Formula  System  Method  Remark  Result
a-InGaZnO4  H that isn't a hydroxyl's at an O vacancy holding one H (charge 0; with one electron trapped on metals)  LAK on r²SCAN geometries  not checked against measurements; a learned potential made the glass; such forms are almost never the stable ones; most sites may ionize in a larger cell; some sites aren't minima in HSE06; some sites ionize in HSE06  A_iso(¹H) (avg. of 16 sites) 58 MHz; A_iso(¹H) (min. of 16 sites) 3 MHz; maximum ¹H Fermi contact term among 16 sites 270 MHz; ¹H isotropic hyperfine coupling (A_iso) scatter (1σ, N = 16 sites) 72 MHz; isotropic ¹H hyperfine coupling (mean over the 4 sites where it's bonded to 1 Ga) 100 MHz; isotropic ¹H hyperfine coupling (mean over the 3 sites where it's bonded to 1 Ga and 1 Zn) 48 MHz
non-crystalline In–Ga–Zn oxide with [In]:[Ga]:[Zn] = 1:3:6  H atom (neighbours Zn at 1.66 Å (which has 3 O), Zn at 1.73 Å (3 O); nearest O at 2.52 and 2.53 Å) at interstitial H (charge 0; as H on metal; nearest metals Zn at 1.7 Å, Zn at 1.7 Å, Zn at 2.8 Å, Zn at 3.0 Å and Zn at 3.1 Å)  HSE06 on r²SCAN geometries  a learned potential made the glass; the structure isn't a minimum in HSE06; this form is never the stable one in HSE06  isotropic hyperfine coupling a_iso(¹H) 522 MHz; smallest-magnitude principal value of the ¹H hyperfine tensor 521 MHz; ¹H hyperfine coupling tensor principal component (intermediate in magnitude) 521 MHz; ¹H hyperfine interaction along the principal axis of strongest coupling 524 MHz